According to GGA-PBEsol, the gallium aluminum nitride Ga2Al3N5 in I4/mmm, tetragonal has a lowest q = 0 optical phonon frequency ν_opt (minus sign if imaginary) of 144.5 cm-1, a mean κ_lat (T = 300 K) of 23.09 W m-1 K-1, a phonon thermal conductivity κph in the plane normal to c at room temperature of 25.31 W m-1 K-1 and a mean phonon thermal conductivity κph at room temperature, excluding phonon-isotope scattering of 23.21 W m-1 K-1. According to PET-MAD-S 1.6 (machine-learned potential), Zn2Cd3SSe4 in Imm2 has a lowest q = 0 optical phonon frequency ν_opt (minus sign if imaginary) of 37.81 cm-1. According to SevenNet-0 (machine-learned potential), Ni2SiO4 in Fd-3m (-0.8% biaxial strain in the (110) plane) has a lowest q = 0 optical phonon frequency ν_opt (minus sign if imaginary) of 117.2 cm-1. At the GGA-PBEsol level, Sr2K2NiO2S2 in I4/mmm, tetragonal (at the lattice parameters of Sr2K2NiO2Se2) shows a lowest q = 0 optical phonon frequency ν_opt (minus sign if imaginary) of 51.99 cm-1. At the GGA-PBEsol level, the strontium magnesium hydride SrMg2H6 in P-31m, trigonal (biaxial ε∥ = -0.75%, (11-20) plane) shows a lowest q = 0 optical phonon frequency ν_opt (minus sign if imaginary) of 41.05 cm-1. According to GGA-PBEsol, the mercury zinc cadmium selenide HgZnCdSe3 in Cc, monoclinic (+1% uniaxial strain parallel to [010]) has a lowest q = 0 optical phonon frequency ν_opt (minus sign if imaginary) of 27.38 cm-1. At the GGA-PBEsol level, the barium strontium telluride BaSrTe2 in P4/mmm, tetragonal (at 2 GPa) shows a lowest q = 0 optical phonon frequency ν_opt (minus sign if imaginary) of 41.06 cm-1, an average electronic part of the relative permittivity of 6.545, a mean κ_lat (T = 300 K) of 8.167 W m-1 K-1, a phonon thermal conductivity κph in the plane normal to c at room temperature of 8.553 W m-1 K-1, a κph ∥ c at room temperature of 7.394 W m-1 K-1 and a mean phonon thermal conductivity κph at room temperature, excluding phonon-isotope scattering of 8.339 W m-1 K-1. At the GGA-PBEsol level, Ti3Si5C8 in P3m1, trigonal shows a lowest q = 0 optical phonon frequency ν_opt (minus sign if imaginary) of 50.03 cm-1. At the PET-OMAD-S (machine-learned potential) level, the strontium palladium hydride SrPdH4 in Immm, orthorhombic (strained +1.5% in shear between [001] and [100]) shows a lowest q = 0 optical phonon frequency ν_opt (minus sign if imaginary) of 117.6 cm-1. At the GGA-PBEsol level, MoPt2Au2 in P-3m1 shows a lowest q = 0 optical phonon frequency ν_opt (minus sign if imaginary) of 33.13 cm-1. At the rVV10 level, TlNbOBr4 in C2, monoclinic shows a lowest q = 0 optical phonon frequency ν_opt (minus sign if imaginary) of 28.24 cm-1. At the r²SCAN level, chalcopyrite copper aluminum ditelluride (biaxial ε∥ = -2.4%, (001) plane) shows a lowest q = 0 optical phonon frequency ν_opt (minus sign if imaginary) of 60.24 cm-1.